DFT results

Ba8Ni (P-6m2) / DFT (r2SCAN) / magnetic moment: 0.0 μB/atom
UCoAs₂ (P4/nmm) / DFT (r2SCAN) / E_f: -0.7 eV per atom
NbSCl₃ (C2/c) / r²SCAN+rVV10 / magnetic moment: 0.0 μB/atom
NaMoReO6 (P4/nmm) / DFT (PBE) / elastic shear modulus: 113 GPa / Young's modulus (Y): 289 GPa